Task: estimate the r²SCAN+rVV10 result for C24H12 in P2_1/c, no. 14.
Answer: hole mass (along b) 1.5 m_e and hole mass (along a) 28 m_e

Task: estimate the r²SCAN+rVV10 result for Ag2SrSiSe3S in P1, no. 1.
Answer: hole mass (at 8° from [110]) 0.27 m_e, hole mass (at 11° from [101]) 0.35 m_e and hole mass (at 8° from [011]) 0.70 m_e

Q: What does r²SCAN+U+rVV10 give for VFr2Cl6 in I4/mmm, no. 139?
A: The hole mass (in the ab plane) is 5.0 m_e and the hole mass (along c) is 38 m_e.

Q: What does r2SCAN give for Na2TiSi4O11·2H2O in P21/c?
A: The hole mass (at 8° from c) is 6.2 m_e, the hole mass (along b) is 27 m_e and the hole mass (at 8° from the normal to the bc plane) is 30 m_e.